First-principles data

Crystal, Case, Functional, Remark, VBM depth below the mean vacuum level of the two faces [eV], Mean electron affinity of the two faces [eV], Computed bandgap energy (counting any surface states) [eV]
unsupported 6-cation-layer HfO2 (110) slab cleaved from the tetragonal P42/nmc phase, "clean slab with symmetry constraints, indexed to a 3.6 × 3.6 × 5.2 Å bulk cell", one-shot HSE06 on r2SCAN+rVV10 orbitals and geometries, not checked against measurements; keeps its phase only while its symmetry is held; the k-mesh can miss a band edge, 8.28, 3.10, 5.2